compound; symmetry; case; theory; result
silicon monotelluride; R3m, #160; (11-26) slab; r²SCAN+D4; γ_surf 0.42 J m-2
SrAuIn3; I4mm, #107; -; Eliashberg theory (on r²SCAN's linear response, with PBEsol's spin-orbit correction); "Sommerfeld coefficient γ (r2SCAN, SOC-corrected where applicable) 6.48 mJ/(mol K²); anisotropic Eliashberg Tc (r2SCAN, with any spin-orbit correction) 0.3 K; total EPC strength 0.44; r2SCAN-based isotropic Migdal–Eliashberg critical temperature corrected for spin-orbit interaction where applicable 0.3 K; intrinsic London penetration depth from r²SCAN, with any correction for spin-orbit coupling 44 nm; intrinsic coherence length ξ0 (r²SCAN, SOC-corrected where applicable) 2841 nm"
Ti4N5; I4/m, #87; wavelength: 633, thickness: 10; r²SCAN; "lowest principal plasma energy 3.44 eV; median-to-maximum ratio of the plasma frequencies along the three principal axes 0.90; energy width ΔE of the transparent range above the lowest plasmon resonance 0.00 eV; reflectance R at λ = 633 nm 39 %; −ε1/ε2 at 633 nm 0.00; lightness index L* 69"
ZnSiBi2; I-42d, #122; -; r²SCAN+rVV10; "MFP below which phonons contribute 50% of κ_lat at room temperature (r²SCAN, BTE) 202.2 nm; four-phonon scattering fraction for heat-carrying modes at room temperature from the Boltzmann transport equation with r2SCAN 30.4 %"